{"formula": "Zn3WN4", "sg": "Pmn21", "xc": "r2SCAN", "magnetic moment [μB per atom]": 0.00}
{"formula": "Ag1 Be4 Pd1", "sg": "F4̄3m", "xc": "PBEsol", "magnetic moment [μB per atom]": 0.00}